Calculations on the reaction O-H* + ZnMe2 → O-ZnMe* + CH4 (first ligand exchange) on hydroxylated monoclinic-phase HfO2(-111) at 2.3 terminal plus 2.3 bridging OH per nm² (A_cell = 1.31 nm²) with r²SCAN+rVV10 (remark: the reference surface relaxed to a lower form) yield a saddle-point distance R(H···C) of the bond formed in the reaction of 1.39 Å, a saddle-point distance R(Zn···O) of the bond formed in the reaction of 2.85 Å, a TS bond length of the scissile O-H bond of 1.27 Å, a TS bond length of the scissile Zn-C bond of 2.13 Å and an imaginary wavenumber of the transition state (lower limit) of 1165 1/cm.